Simulation summary

| Crystal | Symmetry | System | Functional | Remark | Result |
|---|---|---|---|---|---|
| D022 titanium trialuminide | - | at 9 GPa | PBE | - | volume per atom 14.8 Å^3/atom |
| trigonal CaSe2Zn | P3m1, trigonal | - | PBE | - | static k value 9.9 |
| B2 cobalt monoaluminide | Pm-3m, cubic | -2% uniaxial strain along [001] | PBEsol | - | volume per atom 11.1 Å^3/atom |
| griceite (lithium fluoride) | - | - | revPBE | doubtful | direction-averaged hole mass m_h (harmonic mean) 2.376 m_e |